{"formula": "Rb3OI", "sg": "P63/mmc", "xc": "DFT-PBEsol", "volume [Å^3/atom]": 35.6}
{"formula": "MgAu6", "sg": "P4/mmm", "case": "neutral Au-site vacancy (V_Au) (8-fold site), cell size N_atoms = 28", "xc": "DFT-HSE06", "DOS within ~0.4 eV of EF [states/eV per atom]": 0.234}
{"formula": "SrBi2O4", "sg": "R-3m", "xc": "revPBE0", "calculated maximum gap around the Fermi energy [eV]": 3.971, "calculated E_gap (HOMO-LUMO) [eV]": 3.971}
{"formula": "W4Mn(100) slab", "sg": "I4/m", "case": "10.3 Å thin film", "xc": "DFT-HSE06", "WF [eV]": 4.08}
{"formula": "Sr4ZnIn", "case": "(110) film, about 8 Å thick, with Cd for the outermost In", "xc": "DFT-r2SCAN", "WF [eV]": 2.71}
{"formula": "Sc2FeCo3", "sg": "R-3m", "case": "Hf substituting for Sc, 1 in 8", "xc": "r2SCAN+rVV10", "substitution energy [eV]": 0.02}
{"formula": "Co3Ag2Cu2", "sg": "I4mm", "case": "(100) surface, 4.0 Å film", "xc": "DFT-HSE06", "WF [eV]": 3.96}
{"formula": "monoclinic nickel(II) tungstate", "case": "P at the O position (P_O) (next to 1 Ni and 2 W), site fraction 1/16", "xc": "r2SCAN+rVV10", "remark": "not the ground state", "net μ_spin per cell [Bohr magnetons]": 7, "maximum spin magnetic moment on a single atom [Bohr magnetons]": 1.589}
{"formula": "V2MnPd8", "sg": "C2/m", "xc": "DFT-PBEsol", "remark": "doubtful; without LO-TO splitting", "highest Γ-point phonon frequency [cm⁻¹]": 238}
{"formula": "Sr4In2N", "sg": "I41/amd", "case": "P at the N position (P_N), site fraction 1/4", "xc": "PET-OMat-S (machine-learned potential)", "substitution energy [eV]": 0.13}
{"formula": "Ti4AlSiN2(11-20) slab", "sg": "P-6m2", "case": "7.4 Å thin film", "xc": "DFT-r2SCAN", "average distance from each atom to its closest neighbor [Å]": 2.166, "film thickness t from the outermost nuclear positions [Å]": 5.903, "shortest interatomic contact [Å]": 1.925}
{"formula": "Ca2FeSbO6", "sg": "P21/c", "xc": "r2SCAN+rVV10", "remark": "not the ground state", "maximum spin magnetic moment on a single atom [Bohr magnetons]": 4.072}
{"formula": "MgPd2", "sg": "Pnma", "case": "(100) surface, 10.9 Å film", "xc": "HISS", "remark": "doubtful: it includes the strain energy of another functional's geometry", "surface energy γ [J m-2]": 1.41}
{"formula": "ZrTiTa2N4", "sg": "Pmm2", "xc": "MS-PBEl", "DOS within ~0.4 eV of EF [states/eV per atom]": 0.358}
{"formula": "T′-lanthanum cuprate", "case": "vanadium at the Cu position, site fraction 1/5", "xc": "DFT-PBEsol", "DOS within ~0.4 eV of EF [states/eV per atom]": 0.135, "spin polarization P close to the Fermi level [%]": 7.91, "net μ_spin per cell [Bohr magnetons]": 0.980, "maximum spin magnetic moment on a single atom [Bohr magnetons]": 0.612}
{"formula": "Ni2AgSn", "case": "(100) thin film, ~9 Å slab cut parallel to {0001} of the hexagonal parent structure, with Ge occupying the outermost Sn sites", "xc": "HSE12", "DOS within ~0.2 eV of EF [states/eV per atom]": 0.337}